Crystal; Space group; Case; Functional; Remark; Result
CuRu; Pmma, orthorhombic; -; HSE06; -; calculated VBM–CBM gap 0.00 eV
Ga2HfMg; P4/mmm, tetragonal; -; r2SCAN; -; volume 17.4 Å^3/atom
Ga4NP2Bi; R3m, rhombohedral; -; SevenNet-l3i5 (machine-learned potential); doubtful: it relaxed to a cell whose proportions differ from the given one's by over 8%; volume 20.7 Å^3/atom
Cu2AgMg; I4/mmm, tetragonal; -; MACE-MPA-0 (machine-learned potential); -; "Voigt–Reuss–Hill shear modulus 34.41 GPa; E_Hill 91.14 GPa; elastic modulus C11 108.4 GPa; elastic modulus C12 73.38 GPa; elastic modulus C13 76.42 GPa; elastic modulus C33 109.4 GPa"
Al8C2S7O; Cm, monoclinic; -; HSE06; -; "mean separation ⟨d⟩ between oxygen and its 3 closest neighbors 1.893 angstrom; mean separation ⟨d⟩ between sulfur and its 3 closest neighbors 2.284 angstrom"
AuRb2Cl; P4/mmm, tetragonal; -; PBEsol; -; bulk modulus B_0 18 GPa
Ag2LaSrAs2; P-3m1, trigonal; -; HSE06; -; bulk modulus B_0 62 GPa
Zn2ScY; P4/mmm, tetragonal; -; LDA; -; volume 19.1 Å^3/atom
DyNaS2; R-3m, rhombohedral; -2% isotropic strain within the (11-20) plane; r2SCAN+SOC; -; "largest on-site spin moment 4.746 μB; maximum absolute local orbital moment 0.709 μB"
NiPtCoMn; Pmmm, orthorhombic; -0.75% isotropic strain within the (001) plane; WC; -; "DOS near E_F (about ±0.2 eV) 1.327 states/eV per atom; mean carrier speed at the Fermi energy 2.506 10⁵ m/s; spin polarization near the Fermi level -2.54 %; largest on-site spin moment 3.189 μB"
Sc2C3N6; C2/m; -; HSE06; -; calculated minimum direct band gap 3.332 eV
Al2In2As3N; Amm2, orthorhombic; -; LDA; -; DOS near E_F (about ±0.2 eV) 0.128 states/eV per atom
B3GaP4; P3m1, trigonal; -; MACE-MPA-0 (machine-learned potential); -; "elastic modulus C44 59.82 GPa; ν_VRH 0.276; calculated Vickers hardness (empirical relation) 10.04 GPa; polycrystalline longitudinal sound velocity 7.843 km/s; isotropic aggregate V_S 4.364 km/s; θ_D^el 608.5 K"
Ti6O; P-31m, trigonal; +1% [11-20] uniaxial strain; r2SCAN; -; wavenumber of the lowest-lying optical phonon at the Brillouin zone centre (negative if imaginary) 153.6 cm⁻¹
MgCaAsI; R-3m, rhombohedral; -; rVV10; -; electron effective mass 0.43 m_e
AgCu2Bi; Pmmn; on the lattice of InCu2Bi; HSE06; -; calculated VBM–CBM gap 0.00 eV
Cs2H2FI3; Fmm2, orthorhombic; -; rSCAN; -; volume 40.1 Å^3/atom
V5Ge; Cmmm; at 15 GPa; r2SCAN; -; DOS near E_F (about ±0.2 eV) 0.776 states/eV per atom
Ni3C; R-3c; +2% biaxial strain in the (10-10) plane, other dimensions held; SG4; -; calculated VBM–CBM gap 0.00 eV
Zn5CdO6; C222, orthorhombic; -; PET-OMAD-S (machine-learned potential); -; volume 12.4 Å^3/atom
CuPd2Sc; P4/mmm, tetragonal; -; HSE12s; -; DOS near E_F (about ±0.2 eV) 0.292 states/eV per atom
SnCu2MgTe4; I-42m, tetragonal; -; LMBJ; doubtful; electron effective mass 0.31 m_e
In2Ir; C2/m, monoclinic; +1.5% isotropic strain within the (001) plane; MACE-MPA-0 (machine-learned potential); without LO-TO splitting; highest-frequency Γ mode without LO–TO splitting 160 cm⁻¹
InAl3O4; Amm2, orthorhombic; -; HSE06; doubtful: the cell and its end members may not have kept one structure; alloy formation enthalpy from the I4/mmm parent compounds InO and AlO -15.35 meV/atom